Calculated properties

When WAlS4 [C2/m] is calculated with rev-vdW-DF2, the density of states N(E) averaged over approximately EF ± 0.4 eV is 0.180 states/eV per atom.

We ran r²SCAN on Ca2NbO4 [I4/mmm] and found that its cell volume per atom is 13 Å³ per atom.

When Ti2Co3Al [R-3m] (on the lattice of Sc2Co3Al) is calculated with PBEsol (remark: without LO-TO splitting), the highest-frequency Γ mode without LO–TO splitting is 456 1/cm.

When Sn2Ge3S2Se3 [#160] (-1.5% [0001] uniaxial strain) is calculated with LDA (remark: doubtful: it relaxed to a cell whose proportions differ from the given one's by over 8%), the E_strain is 0.723 meV atom⁻¹ and the tension-positive uniaxial stress is -0.728 GPa.

We ran r2SCAN+D3(BJ) on Mo2S2SeTe [#8] ((100) plane strained biaxially by -2%) and found that its cell volume per atom is 20 Å³ per atom.

When beryllium silicon nitride [#122] is calculated with PBEsol, the computed electronic band gap is 4.8 eV.

We ran PET-OMat-S (machine-learned potential) on Ga4As3Sb [#156] and found that its cell volume per atom is 25 Å³ per atom.

We ran r2SCAN+rVV10 on HfWS3Se [#156] and found that its density of states N(E) averaged over approximately EF ± 0.2 eV is 0.241 states/eV per atom.